First-principles data

The (001) surface of rock-salt HfN (space group Fm-3m) (15.9 Å film) was studied in AM05, where its mean density of states in a window of roughly ±0.2 eV centred on E<sub>F</sub> equals 0.301 states/eV per atom.